| Compound | Symmetry | System | Functional | Remark | N 1s binding-energy shift from the defect-free crystal in the initial-state approximation (average of 4 atoms 1.7 Å from the defect center) [eV] | N 1s initial-state CLS (binding-energy scale, perfect-crystal reference) of one atom at a distance of 3.1 Å from the defect centre [eV] | N 1s initial-state CLS (binding-energy scale, perfect-crystal reference) of one atom at a distance of 3.3 Å from the defect centre [eV] | N 1s initial-state CLS (binding-energy scale, perfect-crystal reference) of one atom at a distance of 3.4 Å from the defect centre [eV] |
|---|---|---|---|---|---|---|---|---|
| beta-Si3N4 | P63/m | P on Si's site, charge +1 | r2SCAN | such values missed their lab check | 1.50 | 0.47 | 0.52 | 0.49 |